When wurtzite Al<sub>0.67</sub>Sc<sub>0.33</sub>N with 2.08% La on the cation sublattice (unstressed, disorder represented by a single Al<sub>31</sub>Sc<sub>16</sub>LaN<sub>48</sub> quasirandom cell) is calculated with r2SCAN+rVV10, the effective coordination number of N is 3.8 and the mean bond length of N is 1.954 Å.

We ran r2SCAN+rVV10 on wurtzite Al<sub>0.67</sub>Sc<sub>0.33</sub>N with 16.7% Ga on the cation sublattice ((0001) film, equibiaxial strain +1%, one SQS realization, cell contents Al<sub>24</sub>Sc<sub>16</sub>Ga<sub>8</sub>N<sub>48</sub>) and found that its effective coordination number of N is 3.8 and its mean bond length of N is 1.963 Å.

We ran r2SCAN+rVV10 on cation-deficient wurtzite Al<sub>0.75</sub>Sc<sub>0.25</sub>N with 2.08% of cation sites vacant to compensate Si on 6.25% of cation sites ((0001) film, equibiaxial strain +1%, one SQS realization, cell contents Al<sub>32</sub>Sc<sub>12</sub>Si<sub>3</sub>N<sub>48</sub>) and found that its effective coordination number of N is 3.6 and its mean bond length of N is 1.920 Å.

We ran r2SCAN+rVV10 on Al<sub>0.67</sub>Sc<sub>0.33</sub>N in the flat-layer P6_3/mmc-type hexagonal structure (planarity imposed), cation sites 18.8% occupied by Ge and 6.25% vacant for charge neutrality (unstressed, disorder represented by a single Al<sub>20</sub>Sc<sub>16</sub>Ge<sub>9</sub>N<sub>48</sub> quasirandom cell) and found that its effective coordination number of N is 4.0 and its mean bond length of N is 1.994 Å.

When (Mg, Zr)-codoped AlN in the rocksalt structure (12.5% and 12.5% of cation sites, respectively) (unstressed, disorder represented by a single Al<sub>36</sub>Mg<sub>6</sub>Zr<sub>6</sub>N<sub>48</sub> quasirandom cell) is calculated with r2SCAN+rVV10, the effective coordination number of N is 5.8 and the mean bond length of N is 2.071 Å.

We ran r2SCAN+rVV10 on planar-constrained hexagonal h-Ga<sub>0.75</sub>Sc<sub>0.25</sub>N with 8.33% of the cations replaced by Y (unstressed, disorder represented by a single Ga<sub>32</sub>Sc<sub>12</sub>Y<sub>4</sub>N<sub>48</sub> quasirandom cell) and found that its effective coordination number of N is 4.0 and its mean bond length of N is 2.041 Å.

We ran r2SCAN+rVV10 on Ca and Si co-doped wurtzite AlN (16.7% and 16.7% of cation sites, respectively) ((0001) film, equibiaxial strain 0%, one SQS realization, cell contents Al<sub>32</sub>Ca<sub>8</sub>Si<sub>8</sub>N<sub>48</sub>) and found that its effective coordination number of N is 3.3 and its mean bond length of N is 1.869 Å.

When Ge-doped zinc-blende Al<sub>0.75</sub>Sc<sub>0.25</sub>N (6.25% of cation sites) with 2.08% compensating cation vacancies (unstressed, disorder represented by a single Al<sub>32</sub>Sc<sub>12</sub>Ge<sub>3</sub>N<sub>48</sub> quasirandom cell) is calculated with r2SCAN+rVV10, the effective coordination number of N is 3.7 and the mean bond length of N is 1.929 Å.

When Zn and Ti co-doped wurtzite GaN (25% and 25% of cation sites, respectively) (unstressed, disorder represented by a single Ga<sub>24</sub>Zn<sub>12</sub>Ti<sub>12</sub>N<sub>48</sub> quasirandom cell) is calculated with r2SCAN+rVV10, the effective coordination number of N is 3.9 and the mean bond length of N is 1.955 Å.

When layered hexagonal (held flat) GaN with Ca on 8.33% of the cation sites and Ge on 8.33% of the cation sites (stress-free, one quasi-random Ga40Ca4Ge4N48 cell) is calculated with r2SCAN+rVV10, the effective coordination number of N is 3.7 and the mean bond length of N is 1.974 Å.

When Be/O co-substituted wurtzite Al<sub>0.75</sub>Sc<sub>0.25</sub>N (2.08% of cation sites Be, 2.08% of anion sites O) (unstressed, disorder represented by a single Al<sub>35</sub>Sc<sub>12</sub>BeN<sub>47</sub>O quasirandom cell) is calculated with r2SCAN+rVV10, the effective coordination number of N is 3.8, the mean bond length of N is 1.923 Å, the effective coordination number of O is 2.7 and the mean bond length of O is 1.853 Å.

We ran r2SCAN+rVV10 on planar-constrained hexagonal h-Al<sub>0.75</sub>Sc<sub>0.25</sub>N with 16.7% of the cations replaced by La (in-plane lattice fixed to that of wurtzite (0001) at +3% biaxial strain, one Al<sub>28</sub>Sc<sub>12</sub>La<sub>8</sub>N<sub>48</sub> special quasirandom structure) and found that its effective coordination number of N is 3.4 and its mean bond length of N is 1.970 Å.

We ran r2SCAN+rVV10 on zinc blende Ga<sub>0.75</sub>Sc<sub>0.25</sub>N doped with 2.08% Gd on the cation sites (unstressed, disorder represented by a single Ga<sub>35</sub>Sc<sub>12</sub>GdN<sub>48</sub> quasirandom cell) and found that its effective coordination number of N is 3.9 and its mean bond length of N is 1.985 Å.

We ran r2SCAN+rVV10 on planar-constrained hexagonal h-Ga<sub>0.75</sub>Sc<sub>0.25</sub>N with 4.17% of the cations replaced by Lu (unstressed, disorder represented by a single Ga<sub>34</sub>Sc<sub>12</sub>Lu<sub>2</sub>N<sub>48</sub> quasirandom cell) and found that its effective coordination number of N is 4.1 and its mean bond length of N is 2.028 Å.

When Mg and Si co-doped wurtzite AlN (16.7% and 16.7% of cation sites, respectively) ((0001) film, equibiaxial strain -2%, one SQS realization, cell contents Al<sub>32</sub>Mg<sub>8</sub>Si<sub>8</sub>N<sub>48</sub>) is calculated with r2SCAN+rVV10, the effective coordination number of N is 3.7 and the mean bond length of N is 1.853 Å.

We ran r2SCAN+rVV10 on wurtzite AlN with Mg on 16.7% of the cation sites and Ti on 16.7% of the cation sites ((0001) film at -1% biaxial strain, one quasi-random Al32Mg8Ti8N48 cell) and found that its effective coordination number of N is 3.8 and its mean bond length of N is 1.907 Å.